Computed values

Within PBEsol, the Sc_{Ba} defect in orthorhombic BaCaO2 (Pnma) (on 1 of 8 sublattice sites) (remark: doubtful: the moment doesn't fit the electron count, so bands are partly filled on this k-mesh) is found to have a net spin moment of the cell of 0.704 μB and a largest spin moment on one atom of 0.044 μB.
Within PBEsol, the Ag_{Sr} defect in rhombohedral Ba2SrTeO6 (R-3) (on 1 of 4 sublattice sites) is found to have a net spin moment of the cell of 1 μB and a largest spin moment on one atom of 0.344 μB.
The Sn_{Fe} defect in cubic Ba2FeTaO6 (Fm-3m) (on 1 of 4 sublattice sites) was studied in r2SCAN (remark: not the ground state), where its net spin moment of the cell equals 14 μB and its largest spin moment on one atom equals 3.962 μB.
The Cd_{Cu} defect (site 2 of 2) in rhombohedral Cu2SnCl6 (R3) (on 1 of 8 sublattice sites) was studied in rVV10 (remark: doubtful: the moment doesn't fit the electron count, so bands are partly filled on this k-mesh), where its net spin moment of the cell equals 0.748 μB and its largest spin moment on one atom equals 0.113 μB.
Br substituting for Se in NpSbSe (P4/nmm) (1 in 8) was studied in HISS, where its net spin moment of the cell equals 31.49 μB and its largest spin moment on one atom equals 3.759 μB.
Within WC, the Ge_{N} defect (3-fold site) in monoclinic Si2CN4 (Pc) (on 1 of 16 sublattice sites) is found to have a net spin moment of the cell of 1 μB and a largest spin moment on one atom of 0.632 μB.
The Zn_{Pb} defect in pyrite-type PbO2 (Pa-3) (Zn doping level: 12.5%) was studied in LDA, where its net spin moment of the cell equals 2.074 μB and its largest spin moment on one atom equals 0.253 μB.
Within rVV10, the Ta_{Ti} defect in trigonal ZrTiSnS6 (P3m1) (on 1 of 4 sublattice sites) (remark: doubtful) is found to have a net spin moment of the cell of 1 μB.
The Li_{Mn} defect in tetragonal MnN (I4/mmm) (on 1 of 16 sublattice sites) was studied in HSE06, where its net spin moment of the cell equals 4.776 μB and its largest spin moment on one atom equals 3.699 μB.
As substituting for Se (next to 4 Mg) in Mg2HgZn2Se5 (I-4m2) (1 in 25) was studied in PBE0, where its net spin moment of the cell equals 1 μB and its largest spin moment on one atom equals 0.319 μB.
The N_{O} defect in rhombohedral CoB2SnO6 (R-3) (on 1 of 18 sublattice sites) was studied in r2SCAN+rVV10, where its net spin moment of the cell equals 10 μB and its largest spin moment on one atom equals 2.834 μB.
The Hf_{Bi} defect in monoclinic MnBiSe2I (C2/m) (on 1 of 6 sublattice sites) was studied in PBEsol (remark: not the ground state), where its net spin moment of the cell equals 29 μB and its largest spin moment on one atom equals 4.356 μB.